TiPt3Si4 (Pm) by DFT-PBEsol -> average DOS within approximately ±0.2 eV of the Fermi level 0.555 states/eV per atom